Computed values

When the etch step (*N)SiF3 + H(g) → *N• + SiHF3(g) (H• breaking the last Si-N back bond, from the Si side; once the site has reacted with 2 HF) on amorphous Si$_3$N$_4$ surface bearing 4.3 fluorine atoms and 4.3 NH groups per square nanometer (at a site with one Si that starts bonded to F at 1.57, F at 1.58, F at 1.58 and N at 1.67 Å, whose 1.67 Å bond breaks, 1.16 nm² cell) is calculated with r2SCAN+rVV10 (remark: its edge-sharing tetrahedra may be unusually reactive; one patch of a glass that a learned potential made; one site of one small amorphous model; the surface is metastable, as it has a lower form), the position of the slab's highest occupied electronic level after the step and loss of any gaseous product (vacuum level set to zero) is -6.03 eV, the bottom of the slab's unoccupied states relative to vacuum at the end of the step, with any evolved gas removed is -5.07 eV and the Δμ$_⊥$ per cell (outward positive, post-step minus pre-step surface, any gas product gone) is 0.10 e Å. We ran HSE06//r2SCAN+rVV10 on H/Si(111), coverage 11.7 H nm⁻², adsorbed on the clean 2×2 adatom/rest-atom reconstruction (1.53 nm² cell) (remark: a rebuilt layer, which a real surface needn't reach; r2SCAN+rVV10 missed its lab check on level shifts) and found that its valence band maximum of the slab relative to vacuum is -5.17 eV and its lowest unoccupied state of the slab, referenced to the vacuum level is -3.46 eV. We ran r2SCAN+rVV10 on the etch step (*O)2SiF2 + HCOOH(g) → (*O)SiF2(OCHO) + *OH (HCOOH breaking the Si-O back bond; once the site has reacted with 1 HF) on amorphous SiO$_2$ surface bearing 4.1 OH per square nanometer (at the Si that starts bonded to F at 1.57, F at 1.58, O at 1.60 and O at 1.61 Å, whose 1.61 Å bond breaks, 1.45 nm² cell) (remark: one patch of a glass that a learned potential made; one site of one small amorphous model; the surface is metastable, as it has a lower form) and found that its E$_{HOMO}$ − E$_{vac}$ of the slab before reaction is -8.03 eV, its slab conduction band minimum (CBM) including surface states, relative to vacuum, before reaction is -1.70 eV and its Δμ$_z$ per cell (TS − initial surface, z pointing out of the surface) is -0.06 e Å. When the etch step (*Ge)2(*GeH)GeH + NH3(g) → (*Ge)(*GeH)GeH(NH2) + *GeH (NH3 breaking the Ge-Ge back bond) on (2×1)-reconstructed Ge(100) surface with each dimer atom capped by a single H (1.28 nm² cell) is calculated with r2SCAN+rVV10 (remark: its k-points omit Γ, so the gap may be too wide), the E$_{HOMO}$ − E$_{vac}$ of the slab before reaction is -4.93 eV and the slab conduction band minimum (CBM) including surface states, relative to vacuum, before reaction is -3.54 eV. When the etch step (*Ge)2Si(OH)2 + H2O(g) + H2O(g) → (*Ge)Si(OH)3 + *GeH + H2O(g) (H2O breaking the Si-Ge back bond, with a second H2O as the proton's relay; once the site has reacted with 1 H2O) on H-terminated Si$_{0.5}$Ge$_{0.5}$(100)-(2×1) with one H per dimer atom (at the Si that starts bonded to O at 1.64, O at 1.65, Ge at 2.38 and Ge at 2.39 Å, whose 2.38 Å bond breaks, 1.22 nm² cell) is calculated with r2SCAN+rVV10 (remark: its k-points omit Γ, so the gap may be too wide; one random arrangement of the alloy), the E$_{HOMO}$ − E$_{vac}$ of the slab before reaction is -4.93 eV, the slab conduction band minimum (CBM) including surface states, relative to vacuum, before reaction is -3.27 eV, the position of the slab's highest occupied electronic level after the step and loss of any gaseous product (vacuum level set to zero) is -5.16 eV and the bottom of the slab's unoccupied states relative to vacuum at the end of the step, with any evolved gas removed is -3.41 eV. When initially bare HfO$_2$($\bar{1}$11) (monoclinic phase) + 0.8 HF/nm² adsorbed (1.31 nm² cell) is calculated with r2SCAN+rVV10 (remark: a rebuilt layer, which a real surface needn't reach), the valence band maximum of the slab relative to vacuum is -6.70 eV and the lowest unoccupied state of the slab, referenced to the vacuum level is -2.21 eV.